Calculated properties

| Crystal | Symmetry | Case | Method | Lattice constant a [Å] | Lattice constant c [Å] | Density [g/cm³] | Mean distance to the nearest neighbour [Å] | Shortest distance from Ta to its first shell of neighbours [Å] | Longest distance from Ta to its first shell of neighbours [Å] |
|---|---|---|---|---|---|---|---|---|---|
| Ta5Nb2Ru7 | P4/mmm | +1.5% biaxial strain in the (001) plane | GGA-PBEsol | 3.067 | 23.44 | 13.54 | 2.699 | 2.643 | 3.369 |